## Ag2MnSiO4 [No. 31]
PBE+U results
magnetization M: 0.62 μ_B/atom

## SnWO5 [Pmn21]
DFT-PBEsol results
remark: doubtful: it includes the strain energy of another functional's geometry
heat of formation: -1.83 eV per atom

## In4Ga2PAs5 [No. 5], -0.75% biaxial strain in the (001) plane
DFT-PBE results
volume: 27.1 Å3/atom

## boron nitride (BN), two-dimensional crystal
DFT-PBEsol results
remark: without LO-TO splitting
highest optical phonon frequency at Γ: 1365 1/cm

## C15 ZrMo2 [No. 227], +0.8% biaxial strain in the (001) plane
DFT-r2SCAN results
theoretical density: 8.539 g/cc
nearest-neighbor distance averaged over all atoms: 2.831 Å
shortest Mo–neighbor distance in the first coordination shell: 2.683 Å
maximum distance from Mo to its first-shell neighbors: 2.706 Å
out-of-plane strain ε⊥ for the (001) orientation: -0.927 %
experiment: unstrained ZrMo2 (C15 Laves, Fd-3m): density 8605 kg/m³, or 8.605 g/cm³ (polycrystal, theoretical density from lattice constant, XRD)

## HfFe2 [No. 227]
DFT-PBEsol results
magnetization M: 1.03 μ_B/atom
experiment: saturation moment per atom 0.973 μB (MgCu2 type)

## WCo3PtFe3 [No. 115]
DFT-PBEsol results
average DOS within approximately ±0.2 eV of the Fermi level: 0.967 states/eV per atom
spin polarization near the Fermi level: -29.27 %
highest spin magnetic moment among all atomic sites: 2.344 μB

## titanium monocarbide (TiC) [No. 225], on the lattice of VC
optB86b-vdW results
remark: without LO-TO splitting
highest optical phonon frequency at Γ: 652 1/cm

## MgGeNP [No. 156], +2% uniaxial strain along [11-20]
optB88-vdW results
reciprocal of the direction-averaged inverse hole effective mass: 0.331 m₀

## Mo2S3Se [No. 156], +2.4% uniaxial strain along [1-100]
GFN1-xTB (tight binding) results
remark: doubtful: it relaxed to a cell whose proportions differ from the given one's by over 8%
volume: 18.7 Å3/atom

## Sr2SnPbO6 [No. 123], at 4 GPa
DFT-PBE results
a: 4.153 Å
length of lattice vector c: 8.318 Å
theoretical density: 6.912 g/cc
nearest-neighbor distance averaged over all atoms: 2.221 Å
shortest Sr–neighbor distance in the first coordination shell: 2.892 Å
maximum distance from Sr to its first-shell neighbors: 2.986 Å

## Sr2PtO2S2 [No. 44]
DFT-PBE results
remark: doubtful
average DOS within approximately ±0.2 eV of the Fermi level: 0.124 states/eV per atom